Q: What does SevenNet-l3i5 (machine-learned potential) give for HfTa2TiO8 (space group Cmmm)?
A: The bulk modulus K is 200 GPa.

Task: estimate the GLLB-SC result for Ga3P2As (space group P3m1) (-0.8% isotropic strain within the (0001) plane).
Answer: conduction-band effective mass 0.19 m_e

Q: What does PBEsol give for ZrSiO4 (zirconium orthosilicate) (space group P2_1/c)?
A: The conduction-band effective mass is 0.98 m_e.

Task: estimate the MACE-MPA-0 (machine-learned potential) result for Hf3GeO8 (space group P-4m2).
Answer: atomic volume 11.1 Å³/atom